{"formula": "monoclinic HfO2", "sg": "P21/c", "case": "Mg on Hf's site next to S on O's site, charge +1, spin 1/2, on the O site with 3 Hf at a mean 2.08 Å, about C1 symmetry, nucleus: O with 3 Hf at 2.07 to 2.13 Å and 1 S at 2.36 Å, 2.36 Å from the atom with the most spin", "xc": "HSE06", "remark": "this charge is never the stable one", "¹⁷O hyperfine coupling (Axx + Ayy + Azz)/3 [MHz]": -16.1, "A_dip(¹⁷O) (A∥ = A_iso + 2A_dip) [MHz]": -9.98, "¹⁷O NQCC [MHz]": -1.30, "EFG asymmetry (Vxx − Vyy)/Vzz": 0.69, "net spin within the atom's Voronoi cell [electrons]": 0.059, "PAW-sphere s spin population of the atom [electrons]": 0.002}